Calculated properties

According to r2SCAN ΔSCF on HSE06 geometries, a Ge atom (bonded to 1 P at 2.40 Å and 3 Ge at 2.45 to 2.48 Å; bonded to the added P; 2.0 Å into the Ge from the interface) at a Ge dangling bond (backed by two Ge and one O) with P in place of the Ge (charge 0; 0.6 Å into the Ge from the interface) in a stack of SiO$_2$-on-germanium system with (001) substrate orientation (remark: atoms' shifts narrowly missed their lab check; one small model of the interface) has a ΔE$_B$(Ge 2p) referenced to the mean E$_B$ inside the Ge without the defect of -0.02 eV.